crystal, symmetry, system, theory, result
Ti2AlC, P63/mmc, scandium-on-titanium substitution, DFT (r2SCAN), Bader charge on Sc 1.54 e; local magnetic moment on Sc 0 μ_B; trace of the relaxation volume tensor 6.4 Å3; shortest scandium-carbon distance 2.23 angstrom
wurtzite GaN, -, "magnesium-scandium pair (Mg_{Ga}–Sc_{Ga}), charge -1, atom: Sc with 4 N at 2.03 to 2.07 Å, part of the defect", DFT (r2SCAN), ground-state partial charge on scandium from Bader analysis 1.86 e